First-principles data

tetragonal LuTaO₄ (lutetium tantalate) (P4̄m2)
functional: r2SCAN
remark: doubtful: it includes the strain energy of another functional's geometry
formation energy per atom: -3.45 eV atom⁻¹

trigonal Si₅C₃Ge₂ (P3m1)
functional: optB88-vdW
formation energy per atom: 0.14 eV atom⁻¹

orthorhombic Hg₃PSb (Pmm2)
functional: PBEsol+D3(BJ)
remark: doubtful: it includes the strain energy of another functional's geometry
formation energy per atom: 0.29 eV atom⁻¹

rhombohedral BaMgOTe (R3m)
functional: PBE
formation energy per atom: -1.52 eV atom⁻¹

tetragonal HfCoPt₆ (P4/mmm)
functional: PBE
remark: doubtful: it includes the strain energy of another functional's geometry
formation energy per atom: -0.54 eV atom⁻¹

tetragonal LiBPbO₄ (I4̄)
functional: LDA
remark: doubtful: it includes the strain energy of another functional's geometry
formation energy per atom: -1.97 eV atom⁻¹

trigonal TiSiC₂ (P3m1)
functional: LDA
remark: doubtful: it includes the strain energy of another functional's geometry
formation energy per atom: -0.08 eV atom⁻¹

cubic GdB₆ (gadolinium hexaboride) (Pm3̄m)
functional: PBE
formation energy per atom: -0.46 eV atom⁻¹